crystal, symmetry, system, functional, remark, work function [eV]
Ag2Te3 (001), "Immm, no. 71", film 5.0 angstroms in thickness, hybrid DFT (HSE06), -, 5.56
Te2Se, "R3m, no. 160", "nanosheet, 4-layer stack", TASK, doubtful, 5.81
GaNiFeNb (100), "I-4m2, no. 119", film 7.7 angstroms in thickness, r²SCAN+rVV10, -, 4.44
GaTi3N (100), "P4/mbm, no. 127", film 11.3 angstroms in thickness, DFT (PBEsol), -, 2.79
Cu6Pt (10-11), "R-3m, no. 166", film 10.4 angstroms in thickness, r²SCAN+D3(BJ), -, 4.38
CuAuLa2, -, "(110)-oriented film, thickness: approx. 8 Å, indexing: ordered cell, substitution: Hg for outermost Au", DFT (r2SCAN), -, 3.05
SrCaAg2As2, P-3m1, "(11-20) surface, 6.7 Å film", DFT (PBEsol), -, 4.16
MgZr3Pt2PdAl2, Amm2, "(010) surface, 12.4 Å film", DFT (PBEsol), -, 3.97
Cu7Ag2 (110), "I4/mmm, no. 139", film 7.7 angstroms in thickness, hybrid DFT (HSE06), -, 4.33
TiZrSi (100), "P4/nmm, no. 129", film 9.4 angstroms in thickness, DFT (LDA), -, 3.98
CaCuBi, F-43m, "(110) surface, 11.6 Å film", PBEsol+D3(BJ), -, 3.41
Ga3Pd2PtMg3 (10-10), "P-62m, no. 189", film 18.0 angstroms in thickness, DFT (PBEsol), -, 4.08